ScTiNi2 (space group P4/mmm) by MACE-MPA-0 (machine-learned potential) → bulk modulus 116 GPa
CrMoNb₆ (space group I4/mmm) by r²SCAN → bulk modulus 192 GPa
PbCd3Se2Te2 (space group Amm2) by HSE → volume 32.8 Å³/atom
Pd₂RuTa (space group P4/mmm), Nb_Ta defect, on 1 of 8 sublattice sites by vdW-DF3-opt1 (remark: doubtful: it includes the strain energy of another functional's geometry) → substitution energy 0.23 eV
S₂SeZn₃ (space group I4̄m2), neutral S_Se defect, 30-site supercell, all Δμ = 0 relative to the elemental phases by r²SCAN → formation energy -0.33 eV
inverse trirutile O₆V₂W, Cu_W defect, on 1 of 4 sublattice sites by r²SCAN → density of states within about 0.4 eV of the Fermi level 0.234 states/eV per atom, spin polarisation near the Fermi level 97.72 %, net spin moment of the cell 11 μB, largest spin moment on one atom 1.514 μB
HfTi2VO8 (space group Immm), (001) surface, 9.9 Å film by r²SCAN → mean distance to the nearest neighbour 1.878 Å, distance between the film's outermost nuclei 9.166 Å, shortest distance between two atoms 1.751 Å
FeNi₂Pt (space group I4̄m2), (100) facet, 7.3-Å-thick slab by r2SCAN+rVV10 → surface energy 2.75 J/m2
Sr2Zn3As2O2 (space group I4/mmm), (100) surface, 4.1 Å film by HSE → calculated band gap 1.25 eV
Ca3Hf2TiIr3Ga3 (space group Imm2) by GGA-PBEsol (remark: doubtful) → static dielectric constant 38.5
Ga₅Ti₂ (space group P4/mbm), (100) facet, 9.0-Å-thick slab by r²SCAN → surface energy 1.61 J/m2
AuO (space group I4₁/a), (110) facet, 12.0-Å-thick slab by WC → calculated band gap 0.00 eV
S₄SnTa (space group P2₁/m), vanadium dopant on a Ta site, on 1 of 4 sublattice sites by r2SCAN+D3(BJ) → density of states within about 0.4 eV of the Fermi level 0.204 states/eV per atom, spin polarisation near the Fermi level -0.39 %, net spin moment of the cell 1.946 μB, largest spin moment on one atom 1.953 μB
nickel aluminate (NiAl₂O₄) (space group I4₁/amd), Si_O defect, on 1 of 16 sublattice sites by HSE (remark: doubtful: the cell isn't fully relaxed) → density of states within about 0.4 eV of the Fermi level 0.000 states/eV per atom, net spin moment of the cell 4 μB, largest spin moment on one atom 1.693 μB
Sr2Cu (space group I4/mmm) by HISS → density of states within about 0.2 eV of the Fermi level 0.888 states/eV per atom, mean Fermi velocity 4.432 10⁵ m/s
FH₅Rb₂Si (space group I4mm), (100) facet, 8.6-Å-thick slab by HSE → calculated smallest direct gap 3.558 eV